DFT results

## TiCu2Sn (P4/mmm)
DFT (r2SCAN) results
theoretical band gap Eg: 0.00 eV

## Cd2MgSeTe2 (Imm2, No. 44)
DFT-PBEsol results
atomic volume: 31.6 A^3/atom

## SnTe3 (P4/mmm)
SCAN results
atomic volume: 31.6 A^3/atom

## ZrNiCuAl (F-43m, No. 216)
DFT (LDA) results
atomic volume: 13.9 A^3/atom

## 3R-MoSe2 (R3m)
CHGNet 0.3.0+D3(BJ) (machine-learned potential) results
lowest zone-centre optic mode frequency (negative when imaginary): 127.2 cm-1

## Ba3Sr3P3ICl2 (Cm), -1.2% biaxial strain in the (001) plane
DFT-PBEsol results
atomic volume: 32.7 A^3/atom

## VTaNbIr (F-43m)
r2SCAN+SOC results
theoretical band gap Eg: 0.00 eV

## CuGeF6 (P-1, No. 2)
sX-LDA results
maximum local spin moment: 0.915 μ_B

## Ag2HfZn3 (P4/mmm, No. 123)
optB86b-vdW results
D(E) averaged from about 0.2 eV below to about 0.2 eV above EF: 0.407 states/eV per atom

## Ca2ZnY (P4mm, No. 99)
DFT-PBEsol results
atomic volume: 30.2 A^3/atom

## Ag4CaSb2 (R-3m, No. 166)
HSE12s+SOC results
theoretical band gap Eg: 0.00 eV

## chalcopyrite CuBS2
PET-OMAD-S (machine-learned potential) results
atomic volume: 13.8 A^3/atom